r2SCAN+rVV10 run on HCl on clean Pd(111), coverage 0.95 per nm², reacted: split into Cl (on Pd) and H (on Pd), 1 Cl-H bond opened finished: shortest bond from adsorbate Cl to surface Pd = 2.39 Å, shortest bond from adsorbate H to surface Pd = 1.75 Å